Calculated properties

- heazlewoodite (trinickel disulphide), (0001) surface plane, 7.0 Å thin film: PBEsol work function Φ 5.34 eV
- ordered W0.75Mo0.25S1.25Te0.25Se0.5 (space group No. 6): rev-vdW-DF2 alloy formation enthalpy from the Pm parent compounds W3MoS5Se3 and W3MoS5Te3 1.576 meV/atom
- HFeO2 (space group No. 31): PBEsol unit-cell edge length a 2.773 Å, b-axis lattice constant 4.205 Å, cell parameter along the c axis 4.686 Å
- ordered W0.5Mo0.5N (space group No. 25), sulfur incorporated on the nitrogen sublattice (next to 4 Mo and 2 W), 25% S substitution: PBE electronic density of states near the Fermi level (within about 0.4 eV) 0.548 states/eV per atom
- CoFe (010) surface (space group No. 65), 6.0 Å thin film: PBEsol surface energy σ 2.65 J/m²
- LaAlO3 (lanthanum aluminium oxide) (space group No. 140), (100) surface plane, 8.1 Å thin film: PBE ionisation energy 6.07 eV
- MoGeSi (001) surface (space group No. 63), 4.6 Å thin film: MACE-MPA-0 (machine-learned potential) surface energy σ 1.53 J/m²
- ZrO2 (zirconium(IV) oxide) (space group No. 137), (100) surface plane, 10.8 Å thin film: LDA (remark: doubtful: it includes the strain energy of another functional's geometry) surface energy σ 1.44 J/m²; vs measured: ZrO2 (tetragonal, P42/nmc): mean surface energy = 0.9 J/m² (nanostructure, surface enthalpy, nanocrystalline samples, area from XRD crystallite size, oxide melt solution calorimetry)